DFT results

formula; space group; method; result
Nb5V3S20; Cm; r2SCAN+rVV10; "stiffness matrix element C44 33.1 GPa; stiffness matrix element C55 21.6 GPa; stiffness matrix element C66 27.5 GPa; stiffness matrix element C15 9.1 GPa; stiffness matrix element C25 4.1 GPa; stiffness matrix element C35 12.2 GPa"
Li5BS4; Pmmn, #59; DFT-HSE06; "computed direct band gap 4.34 eV; computed Eg^SOC 4.30 eV"